Within GW (G₀W₀@r2SCAN), Cd2OS in I-42d is found to have a calculated band gap of 1.48 eV.